Computed values

## ordered Mg0.5Cd0.5CaO2 [R3m]
HSE06 results
remark: doubtful: it includes the strain energy of another functional's geometry
formation energy from the elements: -2.3 eV/atom

## Ir2CdGe2 [I4/mmm]
LDA results
formation energy from the elements: 0.0 eV/atom

## AlIn2LiCl6 [Fm-3m]
r2SCAN results
formation energy from the elements: -1.5 eV/atom

## VNbB4 [Pmmm], superlattice, 1/1 stacking
r2SCAN results
formation energy from the elements: -0.7 eV/atom

## RuCr2 [Fd-3m]
N12 results
formation energy from the elements: 0.0 eV/atom

## Zn3PdRh2 [P4/mmm]
r2SCAN+D3(BJ)-ATM results
formation energy from the elements: -0.5 eV/atom

## Ga7P2N4Sb [R3m]
r2SCAN results
formation energy from the elements: -0.2 eV/atom

## Al3Hf4 [P6/mmm]
HSE06 results
formation energy from the elements: -0.4 eV/atom

## TiZnN2 [I-42d]
optB88-vdW results
remark: doubtful: it includes the strain energy of another functional's geometry
formation energy from the elements: -1.0 eV/atom

## AlAuTa2 [P4/mmm]
OFR2 results
formation energy from the elements: -0.2 eV/atom

## MgFeNi2C [P4/mmm]
MS-PBEl results
remark: doubtful: it includes the strain energy of another functional's geometry
formation energy from the elements: 0.0 eV/atom

## Nb2O5 [Fdd2]
mBEEF results
remark: doubtful: it includes the strain energy of another functional's geometry
formation energy from the elements: -2.8 eV/atom
measured: Nb2O5 (phase not stated): formation enthalpy -463.2 kcal/mol (298 K)